First-principles data

Compound & Space group & Case & Theory & Remark & Density of states within about 0.2 eV of the Fermi level [states/eV per atom] \\
\hline
ordered Mg₀.₂₅Zn₀.₇₅S & Pm3̄m, No. 221 & at 10 GPa & PBE+D3(BJ) & doubtful & 0.072 \\